Calculated properties

Within r2SCAN+rVV10//rev-vdW-DF2, Ru(dmbd)(CO)3 adsorbed on Ru(10-11) (dmbd: 2,3-dimethylbutadiene) (remark: the same calculation in rev-vdW-DF2 missed its lab check on binding energies; some starts fell apart, so it may be short-lived) is found to have a Gibbs free energy change on adsorption (harmonic) at 200 °C and 10 Pa of -3.66 eV, a Gibbs free energy change on adsorption (harmonic) at 300 °C and 10 Pa of -3.32 eV and a Gibbs free energy change on adsorption (harmonic) at 400 °C and 10 Pa of -2.99 eV. Within optB88-vdW//rev-vdW-DF2, Al(iPr-amd)I2 adsorbed on Al-terminated θ-CuAl2(001) (iPr-amd: N,N'-diisopropylacetamidinate) (remark: the same calculation in rev-vdW-DF2 missed its lab check on binding energies; some starts fell apart, so it may be short-lived) is found to have a Gibbs free energy change on adsorption (harmonic) at 200 °C and 10 Pa of 0.25 eV, a Gibbs free energy change on adsorption (harmonic) at 300 °C and 10 Pa of 0.62 eV and a Gibbs free energy change on adsorption (harmonic) at 400 °C and 10 Pa of 0.97 eV. AlF adsorbed on the Rh(111) surface was studied in optB88-vdW//rev-vdW-DF2 (remark: the same calculation in rev-vdW-DF2 missed its lab check on binding energies), where its Gibbs free energy change on adsorption (harmonic) at 200 °C and 10 Pa equals -1.96 eV, its Gibbs free energy change on adsorption (harmonic) at 300 °C and 10 Pa equals -1.72 eV and its Gibbs free energy change on adsorption (harmonic) at 400 °C and 10 Pa equals -1.49 eV. TiI4/C54-TiSi2(131) (Si/Ti-terminated, axis convention a < b < c) was studied in RPBE//rev-vdW-DF2 (remark: the same calculation in rev-vdW-DF2 missed its lab check on binding energies; some starts fell apart, so it may be short-lived), where its Gibbs free energy change on adsorption (harmonic) at 200 °C and 10 Pa equals -0.56 eV, its Gibbs free energy change on adsorption (harmonic) at 300 °C and 10 Pa equals -0.28 eV and its Gibbs free energy change on adsorption (harmonic) at 400 °C and 10 Pa equals 0.00 eV. SiCl(CH3)3 adsorbed on the Ir(111) surface was studied in rev-vdW-DF2 (remark: this method missed its lab check on binding energies), where its Gibbs free energy change on adsorption (harmonic) at 200 °C and 10 Pa equals 0.56 eV, its Gibbs free energy change on adsorption (harmonic) at 300 °C and 10 Pa equals 0.80 eV and its Gibbs free energy change on adsorption (harmonic) at 400 °C and 10 Pa equals 1.03 eV. Within r2SCAN+rVV10//rev-vdW-DF2, MoI4/t-MoSi2(112) (Si-terminated) (remark: the same calculation in rev-vdW-DF2 missed its lab check on binding energies; some starts fell apart, so it may be short-lived) is found to have a Gibbs free energy change on adsorption (harmonic) at 200 °C and 10 Pa of -2.02 eV, a Gibbs free energy change on adsorption (harmonic) at 300 °C and 10 Pa of -1.73 eV and a Gibbs free energy change on adsorption (harmonic) at 400 °C and 10 Pa of -1.44 eV. the TiI4 adsorbate on the N/Ti-terminated TiN(100) facet was studied in rev-vdW-DF2 (remark: this method missed its lab check on binding energies; an adsorbed state has a lower form, perhaps behind a barrier), where its Gibbs free energy change on adsorption (harmonic) at 200 °C and 10 Pa equals -0.59 eV, its Gibbs free energy change on adsorption (harmonic) at 300 °C and 10 Pa equals -0.32 eV and its Gibbs free energy change on adsorption (harmonic) at 400 °C and 10 Pa equals -0.06 eV. Within RPBE//rev-vdW-DF2, the C2H4 adsorbate on the Al/Rh-terminated RhAl(110) facet (remark: the same calculation in rev-vdW-DF2 missed its lab check on binding energies) is found to have a Gibbs free energy change on adsorption (harmonic) at 200 °C and 10 Pa of 0.73 eV, a Gibbs free energy change on adsorption (harmonic) at 300 °C and 10 Pa of 0.97 eV and a Gibbs free energy change on adsorption (harmonic) at 400 °C and 10 Pa of 1.20 eV. Within optB88-vdW//rev-vdW-DF2, TiBr3 adsorbed on Al-terminated Al3Ti(110) (remark: the same calculation in rev-vdW-DF2 missed its lab check on binding energies; the program warned about an electronic state) is found to have a Gibbs free energy change on adsorption (harmonic) at 200 °C and 10 Pa of -1.31 eV, a Gibbs free energy change on adsorption (harmonic) at 300 °C and 10 Pa of -1.04 eV and a Gibbs free energy change on adsorption (harmonic) at 400 °C and 10 Pa of -0.76 eV. Within optB88-vdW//rev-vdW-DF2, Al(N(CH3)2)2Cp adsorbed on Al/Sc-terminated Al3Sc(111) (remark: the same calculation in rev-vdW-DF2 missed its lab check on binding energies) is found to have a Gibbs free energy change on adsorption (harmonic) at 200 °C and 10 Pa of -0.63 eV, a Gibbs free energy change on adsorption (harmonic) at 300 °C and 10 Pa of -0.29 eV and a Gibbs free energy change on adsorption (harmonic) at 400 °C and 10 Pa of 0.03 eV. Within optB88-vdW//rev-vdW-DF2, N2 adsorbed on Al/Co-terminated CoAl(110) (remark: the same calculation in rev-vdW-DF2 missed its lab check on binding energies) is found to have a Gibbs free energy change on adsorption (harmonic) at 200 °C and 10 Pa of 0.22 eV, a Gibbs free energy change on adsorption (harmonic) at 300 °C and 10 Pa of 0.45 eV and a Gibbs free energy change on adsorption (harmonic) at 400 °C and 10 Pa of 0.67 eV. Within r2SCAN+rVV10//rev-vdW-DF2, CH3CN adsorbed on the Mo(110) surface (remark: the same calculation in rev-vdW-DF2 missed its lab check on binding energies) is found to have a Gibbs free energy change on adsorption (harmonic) at 200 °C and 10 Pa of -2.21 eV, a Gibbs free energy change on adsorption (harmonic) at 300 °C and 10 Pa of -1.95 eV and a Gibbs free energy change on adsorption (harmonic) at 400 °C and 10 Pa of -1.69 eV.